Calculations on the reaction Si-H* + MoO2Cl2 → Si-MoO2Cl* + HCl (ligand exchange on a hydrogen-ended surface) on Si(110), with one H on each top Si atom (1.25 nm² cell) with rev-vdW-DF2//r2SCAN+rVV10 (remark: not checked against measurements) yield an adsorption energy before reaction (negative if bound) of -0.31 eV, a reaction energy (from the separated reactants to the separated products) of 0.78 eV, a reaction energy (from the separated reactants to the adsorbed products, before desorption) of 0.61 eV and a desorption energy of the gaseous product of 0.17 eV.